Simulation summary

According to BEEF-vdW on rev-vdW-DF2 geometries, an ordered monolayer of the sulfonic acid C18H38O3S (R-SO3H → RSO3* + ½ H2, R = octadecyl) on bare Ag(111) (3.47 molecules per nm², 1 per cell) (remark: not checked against measurements) has an average reaction energy per adsorbate (uncoated surface and gas as reference, negative = favourable) of -1.81 eV and a work function of the bare surface of 4.68 eV.

According to rev-vdW-DF2, an ordered monolayer of the sulfonic acid C6H6O3S (R-SO3H → RSO3* + ½ H2, R = phenyl) on pristine (110) facet of Ta (coverage 4.35 molecules nm⁻², 2 per surface cell) (remark: not checked against measurements) has an average reaction energy per adsorbate (uncoated surface and gas as reference, negative = favourable) of -2.88 eV, a monolayer formation energy per unit area from the uncoated surface and the gas (negative if favourable) of -12.5 eV/nm² and a work function of the bare surface of 5.01 eV.

According to BEEF-vdW on rev-vdW-DF2 geometries, an ordered monolayer of the carboxylic acid C9H18O2 (R-COOH → RCOO* + H*, R = octyl, H* on a surface anion) on bare tetragonal SrTiO3(001), SrO-ended (3.3 molecules per nm², 1 per cell) (remark: not checked against measurements) has an average reaction energy per adsorbate (uncoated surface and gas as reference, negative = favourable) of -2.54 eV.

According to BEEF-vdW on rev-vdW-DF2 geometries, an ordered monolayer of the amine C4H11N (R-NH2 → RNH2*, R = butyl) on pristine (111) facet of Pt (coverage 5 molecules nm⁻², 1 per surface cell) (remark: not checked against measurements) has an average reaction energy per adsorbate (uncoated surface and gas as reference, negative = favourable) of -0.72 eV and a work function of the bare surface of 5.92 eV.

At the rev-vdW-DF2 level, an ordered monolayer of the phosphonic acid C12H24F3O3P (R-PO(OH)2 → RPO3H* + ½ H2, R = 12,12,12-trifluorododecyl) on pristine (111) facet of Al (coverage 4.15 molecules nm⁻², 2 per surface cell) (remark: not checked against measurements; a thicker slab binds a little more weakly) shows an average reaction energy per adsorbate (uncoated surface and gas as reference, negative = favourable) of -3.45 eV and a monolayer formation energy per unit area from the uncoated surface and the gas (negative if favourable) of -14.3 eV/nm².

According to rev-vdW-DF2, an ordered monolayer of the carboxylic acid C7H6O2 (R-COOH → RCOO* + H*, R = phenyl, H* on a surface anion) on pristine (110) surface of rutile TiO2 (coverage 3.49 molecules nm⁻², 2 per surface cell) (remark: not checked against measurements; sensitive to the slab's thickness) has an average reaction energy per adsorbate (uncoated surface and gas as reference, negative = favourable) of -1.83 eV and a monolayer formation energy per unit area from the uncoated surface and the gas (negative if favourable) of -6.4 eV/nm².

At the rev-vdW-DF2 level, an ordered monolayer of the thiol C11H25NS (R-SH → RS* + H*, R = 11-aminoundecyl, H* on a surface anion) on clean AlN(10-10) surface (coverage 3.24 molecules nm⁻², 1 per surface cell) (remark: not checked against measurements) shows an average reaction energy per adsorbate (uncoated surface and gas as reference, negative = favourable) of -3.93 eV and a monolayer formation energy per unit area from the uncoated surface and the gas (negative if favourable) of -12.7 eV/nm².

At the r²SCAN+rVV10 on rev-vdW-DF2 geometries level, an ordered monolayer of the amine C4H11N (R-NH2 → RNH2*, R = butyl) on bare hexagonal La2O3(0001) (coverage 4.99 molecules nm⁻², 2 per surface cell) (remark: not checked against measurements) shows an average reaction energy per adsorbate (uncoated surface and gas as reference, negative = favourable) of -0.88 eV.